Computed values

orthorhombic Hf5ZrSi3 in Amm2 / TM / cell volume per atom: 18.7 Å^3/atom
Ba3Ga2Si4 in C2/m / DFT-PBEsol / DOS within ~0.2 eV of E_F: 0.450 states/eV per atom
Ti2CF2 MXene, 2D form, 2-layer slab / r2SCAN+D3(BJ) / average distance from each atom to its closest neighbor: 2.108 Å / thickness excluding van der Waals radii: 11.69 Å / average interlayer spacing: 6.946 Å
Sr2IrCu3Ga4 in P-4m2, neutral Ga interstitial, 30-atom cell / DFT-r2SCAN / DOS within ~0.4 eV of E_F: 0.408 states/eV per atom
tetragonal La4InTe3 in I4/mmm, (100)-oriented surface, t_film = 6.4 Å / DFT-r2SCAN / average distance from each atom to its closest neighbor: 3.220 Å / film thickness measured between the outermost atomic centers: 3.781 Å / minimum atomic pair distance r_min: 3.103 Å
triclinic In3Ga9Al12Ge2As22 in P1, close dopant pair / CHGNet 0.3.0 (machine-learned potential) / pair binding energy (negative = bound): -0.096 eV
tetragonal ZrNbGa in P4/nmm, neutral gallium antisite on the zirconium site (Ga_Zr), relative to the pure elements, supercell of 24 atoms / DFT-r2SCAN / energy of formation: 2.02 eV
orthorhombic Pt3Pd13 in Amm2 / HISS / DOS within ~0.4 eV of E_F: 1.148 states/eV per atom
SnGeTe2, 2D form / DFT-PBEsol (remark: doubtful) / E_vac − E_VBM: 3.99 eV
Ga2TeS, 2D form / DFT-r2SCAN / conduction band minimum below the vacuum level: 3.95 eV
rhombohedral La2PtAl in R3m, (11-20)-oriented surface, t_film = 6.8 Å / DFT-r2SCAN / electron work function: 3.23 eV
monoclinic ZrMo2Se4Te2 in Cm / HSE06+D3(BJ) / DOS within ~0.2 eV of E_F: 0.355 states/eV per atom
hexagonal Cr4GeC2As in P-6m2, (11-20)-oriented surface, t_film = 5.9 Å / DFT-r2SCAN / DOS within ~0.2 eV of E_F: 0.559 states/eV per atom / degree of spin polarisation around E_F: 14.05 % / largest local magnetic moment (spin contribution): 2.501 μB
tetragonal MgNi4P2 in P4_2/mnm, cadmium on the magnesium site (Cd_Mg), site fraction 1/4 / SevenNet-0 (machine-learned potential) / ΔE_sub: 1.24 eV
triclinic La5InSc2O12 in P1 / SevenNet-l3i5 (machine-learned potential) / alloy formation enthalpy from the R-3 parent compounds In3ScO6 and La3ScO6: 20.70 meV atom⁻¹
tetragonal BaAu2GaSi in P4/nmm, (100)-oriented surface, t_film = 9.1 Å / DFT-r2SCAN / surface formation energy: 0.78 J m⁻²